{"compound": "Cr4AuGaC2", "space_group": "P-6m2", "system": "(11-20) surface, 5.7 Å film", "method": "r2SCAN", "remark": "doubtful", "surface formation energy [J/m²]": 1.6}
{"compound": "beta′-MoO₃", "system": "Ir replacing Mo (Ir_Mo) (site 1 of 2), 1 in 8", "method": "BEEF-vdW", "remark": "doubtful: the moment doesn't fit the electron count, so bands are partly filled on this k-mesh", "net spin magnetisation per cell [μB]": 2.775, "largest atomic spin magnetic moment [μB]": 1.145}
{"compound": "tetragonal Sc₁₂In₃Sn", "space_group": "P4/mmm, tetragonal", "system": "Cd replacing In (Cd_In) (site 1 of 2), 1 in 6", "method": "r2SCAN+SOC", "electronic density of states near the Fermi level (within about 0.4 eV) [states/eV per atom]": 1.448}
{"compound": "Y2NiZn7", "space_group": "P-4m2", "system": "neutral Zn vacancy (site 5 of 5), 30-atom cell, from the pure elements", "method": "PBEsol", "formation energy E_f [eV]": 0.8}